DFT results

- Zr2SSeTe2 in P3m1, +0.8% uniaxial strain along [11-20]: r2SCAN+D3(BJ) theoretical energy band gap 0.00 eV
- ilmenite NbLiO$_3$, +3% shear deformation between [1$\bar{1}$00] and [11$\bar{2}$0]: HISS theoretical energy band gap 6.35 eV [experiment: unstrained NbLiO3 (trigonal, R3c): band gap = 4.2 eV (single crystal)]
- In2Ga2AlP5 in Imm2: HSE06 hybrid DFT theoretical energy band gap 2.25 eV
- tetragonal Ag$_2$MgSiS$_4$ in I$\bar{4}$2m, under 2 GPa pressure: DFT-LDA theoretical energy band gap 1.55 eV
- corundum V$_2$O$_3$ in R$\bar{3}$c, (10$\bar{1}$0) in-plane biaxial strain of -3%: HSE06 hybrid DFT (remark: doubtful) theoretical energy band gap 1.22 eV [experiment: unstrained V2O3 (phase not stated): band gap = 0.6 eV (approximate, insulating phase below about 150 K)]
- monoclinic MgCu$_2$SiSe$_2$Te$_2$ in C2: HSE06 hybrid DFT theoretical energy band gap 1.86 eV
- Sc2CuAgSn2S6 in Cm, +2% uniaxial strain along [100], other dimensions held: HSE06 hybrid DFT theoretical energy band gap 1.61 eV
- Co3Al2Ge2 in Immm, on the lattice of Co3Ga2Ge2: HSE03 theoretical energy band gap 0.00 eV